DFT results

Formula; Symmetry; System; Functional; Remark; Result
Sr3CaAu8Al4; Imm2; -; PET-OMat-S (machine-learned potential); -; bulk modulus 56 GPa
Na2MnTiS4; P2/m; Ag_Mn, 1-in-4 replacement; hybrid DFT (HSE06); -; "net μ_spin per cell 5.538 Bohr magnetons; largest on-site spin moment 4.462 Bohr magnetons"
RuPt2O6; P-31m; -; rVV10; -; magnetic moment 0.22 μ_B/atom
FeCoB2; Pmc21; -; DFT-PBEsol; -; "average DOS within approximately ±0.4 eV of the Fermi level 0.689 states/eV per atom; spin polarization near the Fermi level -45.90 %; largest on-site spin moment 1.007 Bohr magnetons; mixing enthalpy with respect to Pnma FeB and Pnma CoB 16.35 meV atom⁻¹"
NbPtSi; Pnma; Ir_Pt, 1-in-8 replacement; optB88-vdW; doubtful: it includes the strain energy of another functional's geometry; ΔE_sub -0.17 eV
MgCdZnSe3; Imm2; (010)-oriented surface, film 4.2 angstroms in thickness; PBEsol+D3(BJ); -; ionization potential 5.96 eV
IrBiP; P21/c; (001) surface, 11.7 Å film; DFT-PBEsol; -; work function 4.54 eV
LaPt3Sb; I4mm; -; r2SCAN+D3(BJ); -; formation energy per atom -0.87 eV per atom
ScCoTiSi2; C2/m; Sc_Ti^0, 30-atom supercell, referenced to the pure elements; AM05; doubtful: it includes the strain energy of another functional's geometry; formation enthalpy -0.16 eV
Pt2Au3Ag2; C2/m; (100) surface, 9.5 Å film; DFT (r2SCAN); -; work function 5.24 eV
CoPtZn2; P4/mmm; Al_Zn, 1-in-16 replacement; DFT (r2SCAN); -; ΔE_sub -0.83 eV
Tl2MnSnTe4; I-42m; -; HISS; not the ground state; largest on-site spin moment 4.704 Bohr magnetons